DFT results

[r²SCAN+D3(BJ)-ATM] α-Si3N4 in P31c: ε(0) = 7.7 [experiment: static permittivity 7.68 (α, CVD, at 35 GHz, density 3.15 g/cm3)]
[PBE] SrTiO3 in R3m, +2.25% biaxial strain in the (11-20) plane, other dimensions held (remark: doubtful: the cells may differ in a second way, such as a distortion that only some of them made, so their differences needn't come from the stated change): ε(0) = 69.4 [experiment: unstrained SrTiO3 (Pm-3m): static permittivity 320 (bulk, paraelectric)]